Computed values

r2SCAN meta-GGA run on monoclinic Mg-Ag-Ga compound Mg₆Ag₃Ga in P2₁/m, no. 11 finished: cell volume per atom = 18.8 Å³ per atom
r2SCAN meta-GGA run on orthorhombic Rh-Ir-Zn compound RhIrZn₆ in Pmm2, no. 25 finished: orbital-resolved DOS at E_F for Rh 4d (eV⁻¹ per Rh atom) = 0.52, orbital-resolved DOS at E_F for Ir 5d (eV⁻¹ per Ir atom) = 0.55, orbital-resolved DOS at E_F for Zn 3d (eV⁻¹ per Zn atom) = 0.009
r2SCAN meta-GGA run on monoclinic NaGe(CO₃)(PO₄) in P2₁/m, no. 11 finished: effective mass of electrons along the crystallographic b axis = 0.55 m_e, m_e* at 5° from c = 0.73 m_e, effective electron mass at 5° to the a* axis = 0.95 m_e
r2SCAN meta-GGA run on rhombohedral rubidium sodium copper arsenide RbNa₂Cu₃As₂ in R-3m, no. 166 finished: 4p-projected electron count per Rb site in the occupied bands = 6.0, centroid of the occupied Rb 4p PDOS (E_VBM = 0) = -11.95 eV, 3d-projected electron count per Cu site in the occupied bands = 9.8, centroid of the occupied Cu 3d PDOS (E_VBM = 0) = -2.58 eV, 4s-projected electron count per As site in the occupied bands = 1.7, centroid of the occupied As 4s PDOS (E_VBM = 0) = -10.58 eV
r2SCAN+rVV10 run on monoclinic cesium bismuth indium chloride Cs₂BiInCl₆ in P2₁/c, no. 14 finished: 5p-projected electron count per Cs site in the occupied bands = 6.0, centroid of the occupied Cs 5p PDOS (E_VBM = 0) = -8.49 eV, 6s-projected electron count per Bi site in the occupied bands = 2.0, centroid of the occupied Bi 6s PDOS (E_VBM = 0) = -10.69 eV, 6p-projected electron count per Bi site in the occupied bands = 1.9, 5s-projected electron count per In site in the occupied bands = 1.9
r2SCAN meta-GGA run on orthorhombic copper magnesium oxide Cu₂MgO₄ in Imma, no. 74 finished: magnetic moment = 0.00 μB/atom
r2SCAN meta-GGA run on orthorhombic Mg-Pd-Pt compound Mg₅Pd₆Pt in Immm, no. 71 finished: d_NN(Mg–Pd) = 2.65 Å, d_NN(Pd–Pt) = 2.80 Å
r2SCAN meta-GGA run on Ra(IO3)2 in C2/c finished: m_e* at 5° from c = 0.51 m_e, effective electron mass at 5° to the a* axis = 1.7 m_e, effective mass of electrons along the crystallographic b axis = 5.9 m_e